{"formula": "Ti2SiGeO8", "sg": "Pmma", "case": "at the lattice parameters of Sn2SiGeO8", "xc": "DD-r2SCANH", "calculated electronic band gap [eV]": 2.92}
{"formula": "CaCu4In", "sg": "F-43m", "case": "pressurized to 6 GPa", "xc": "WC", "calculated electronic band gap [eV]": 0.00}